DFT results

Crystal; Symmetry; Theory; Effective mass of electrons [m_e]
KBiI3O10H; P-1; r2SCAN; 1.70
ScPmS3; Pnma; r2SCAN; 2.00
ordered Ba0.5Sr0.5BeCl4; R-3; r2SCAN+rVV10; 0.94
NaC2O3N2H3; P21/m; r2SCAN; 5.30
CrCoLi2S4; C2/m; r2SCAN; 0.82
CdSiTeO6; P-31c; r2SCAN; 0.35
Ag2In2Te3S; C2; r2SCAN+rVV10; 0.09
C9H14Cl3HgN; Ama2; r2SCAN+rVV10; 1.80
ThAuRbSe3; Cmcm; r2SCAN+rVV10; 0.37
PbRb2CsBr5; Immm; r2SCAN+rVV10; 0.29
C4H4ClN3; Cmce; r2SCAN+rVV10; 1.90
Ge8Te7Se; R3m; r2SCAN+rVV10; 0.21
NaPtS2O8; C2/m; r2SCAN; 3.70
Sm2PrRb3Te6; C2/m; r2SCAN+rVV10; 0.49
Na2CaCeSe4; P2/m; r2SCAN+rVV10; 35.00
ThLi8O6; R-3; r2SCAN; 0.71